DFT-r2SCAN run on Ta10NbPd (P4/mmm) finished: shear modulus = 67 GPa, Young's modulus = 182 GPa
DFT-r2SCAN run on cubic LiBa2IrO6 (#225) finished: shear modulus = 43 GPa, Young's modulus = 113 GPa
DFT-r2SCAN run on monoclinic KTh2(PO4)3 (#15) finished: net magnetic moment = 0.00 μB/atom
DFT-r2SCAN run on trigonal GdAl34BN36 (#156) finished: bulk modulus = 199 GPa
DFT-r2SCAN run on orthorhombic SnHPO3 (#64) finished: formation energy = -1.62 eV/atom
r2SCAN+rVV10 run on orthorhombic CuHgBeAlTe4 (#17), (010) surface finished: surface energy = 0.46 J/m2
RPBE run on K6Bi2O (C2/m), (100) surface (remark: on (100), nearest to K and O) finished: barrier to splitting gaseous H2 in RPBE = 0.13 eV, transition-state energy for splitting H2 in RPBE = 0.13 eV
DFT-r2SCAN run on monoclinic Li2Sr2Mg2SiTe3 (#6) finished: bulk modulus = 35 GPa